r2SCAN ΔSCF on r2SCAN+rVV10 geometries gives a surface Ta atom (bonded to 10 Ta, and to 2 C and O of the adsorbate; level with the adsorbate-free surface's top heavy atom) beside reacted W(CO)6 (split into C5O5W (on Ta) and CO (on Ta)) on pristine Ta(110) (θ = 0.81 nm⁻²) (remark: its lab check passed, but had no case like this; other products may be lower) a BE(Ta 4f7/2) relative to the Fermi edge with single-line experimental calibration of 22.18 eV, an E_B(Ta 4f7/2) − E_B(substrate Ta 4f7/2) of 0.61 eV, an initial-state contribution to the Ta 4f7/2 core-level shift relative to the substrate peak of 0.48 eV and a final-state component of the Ta 4f7/2 CLS (referenced to the substrate line) of 0.13 eV.